First-principles data

According to PET-OMat-S (machine-learned potential), Zr2PdNiCu2In2 (P-4m2, tetragonal) has a volume of 16.8 Å³/atom.

According to PBEsol+DMFT, rhombohedral molybdenum diboride has a largest lasting moment of a d shell in the paramagnet of 0.080 μB, a largest instantaneous moment of a d shell of 1.720 μB and a mass enhancement of the quasiparticles of 1.077.

According to hybrid DFT (HSE06), Hf6InBi (Pm-3, cubic) (remark: doubtful: it includes the strain energy of another functional's geometry) has a formation energy of -0.09 eV/atom.

At the SevenNet-0 (machine-learned potential) level, Pb2SnHgTe4 (R-3m, rhombohedral) shows a formation energy of -0.30 eV/atom.